crystal & symmetry & case & functional & result \\
\hline
α-gallia & R$\bar{3}$c & N on the O site (NO), charge -1 & PBEsol & on-site spring constant k$_{min}$ of nitrogen in the most compliant direction 12.8 eV/Å²; N self-force constant in the principal direction of intermediate stiffness 23.1 eV/Å²; N self-force constant along the stiffest principal axis 28.8 eV/Å² \\
cubic diamond (carbon) & - & N at a substitutional site (NC), charge +1 & r2SCAN & N self-force constant (same in all directions) 38.0 eV/Å² \\
wurtzite BeO & P63mc & N on O's site, neutral, 1 unpaired electron & r2SCAN & on-site spring constant k$_{min}$ of nitrogen in the most compliant direction 15.3 eV/Å²; N self-force constant in the principal direction of intermediate stiffness 22.0 eV/Å²; N self-force constant along the stiffest principal axis 22.0 eV/Å² \\